First-principles data

Q: What does r²SCAN give for Cu16Ga15WSe24S8 (space group No. 1) (remark: the magnetic order is undecided)?
A: The magnetic moment per atom is 0.02 μ_B/atom.

Task: estimate the r²SCAN result for the (110) surface of CsW2O6 (space group Fd-3m).
Answer: surface energy σ 0.69 J m-2

Q: What does r²SCAN give for Ca16IrSi7O32 (space group Cm)?
A: The bulk modulus B is 96 GPa.

Task: estimate the r2SCAN+D4 result for digallium trisulfide (space group No. 166).
Answer: exfoliation energy per unit area 17.3 meV Å⁻² and exfoliation energy without dispersion correction 2.73 meV Å⁻²

Task: estimate the r²SCAN result for NbCuSi (space group No. 129).
Answer: calculated bandgap energy 0.00 eV

Task: estimate the r2SCAN+U result for YbCoB5O10 (space group No. 14) (remark: the magnetic order is undecided).
Answer: maximum magnetic moment on an individual atom 2.61 μB, μ_0M 0.00 T and ferromagnetic stabilization energy relative to the lowest competing magnetic order -2 meV per magnetic atom

Task: estimate the r²SCAN result for the (102) surface of CaNi4P3 (space group P4/mmm).
Answer: ΔE_ads(CO) at the r²SCAN level -1.44 eV

Q: What does HSEsol give for Li24Nb7WO32 (space group No. 8)?
A: The calculated bandgap energy is 1.60 eV.

Q: What does r2SCAN+rVV10 give for SnHPO3 (space group Cc)?
A: The magnetic moment per atom is 0.00 μ_B/atom.

Q: What does HSE give for Bi2AsS2 (space group No. 12)?
A: The calculated bandgap energy is 0.61 eV.

Q: What does r2SCAN+rVV10 give for an interstitial carbon atom (C_i) in BiIn3Te4 (space group No. 139)?
A: The single-atom carbon binding energy in the host is -3.10 eV, the volume change on inserting one C atom is 8.0 Å3 and the total magnetic moment of the cell with one extra C atom relative to the pristine cell is 0.00 μB.

Task: estimate the HSE06 with spin-orbit coupling result for Ba2SiTe4 (space group No. 11).
Answer: calculated bandgap energy 1.60 eV